DFT results

Pd3InSn (C2/m), (100) surface, 14.6 Å film / PBEsol / γ$_{surf}$: 1.0 J m⁻²